DFT results

Co-Pt-Ni-Al compound Co2PtNi3Al6 [P2/m], (100) slab, 6.1 Å thick layer by DFT (PBEsol) → largest local spin magnetic moment μ_spin 0.000 Bohr magnetons
francium cadmium chloride (FrCdCl3) [Pm-3m], Li on the Cd site (Li_{Cd}), site fraction 1/8 by SCAN+rVV10 → largest local spin magnetic moment μ_spin 0.040 Bohr magnetons